## HfZrO₄ (P-4m2)
MACE-MPA-0 (machine-learned potential) results
volume: 11.5 Å³/atom

## TaNbN₂ (P-3m1)
MACE-MPA-0 (machine-learned potential) results
energy of formation: -1.02 eV/atom

## Mg2WB6 (P6/mmm)
PBEsol results
volume: 9.1 Å³/atom

## Nb₂Pd₃Se₈ (Pbam), biaxial ε_∥ = -2%, (001) plane
PET-MAD-S 1.6 (machine-learned potential) results
energy relative to the unstrained cell: 2.180 meV/atom
mean in-plane stress, positive in tension: -0.710 GPa

## NiAs-type NiTe, biaxial ε_∥ = -1%, (0001) plane
SevenNet-l3i5 (machine-learned potential) results
lowest optical phonon at the zone centre (negative if imaginary): 33.31 cm⁻¹

## HfZr3S8 (P4/mmm), at 5 GPa
GFN1-xTB (tight binding) results
volume: 19.4 Å³/atom

## Ag6Cl5I (Cmmm)
HSE03 results
calculated smallest direct gap: 3.663 eV

## BaMg2Pb2 (P4/nmm), -0.75% biaxial strain in the (001) plane
PBE results
density of states within about 0.2 eV of the Fermi level: 0.217 states/eV per atom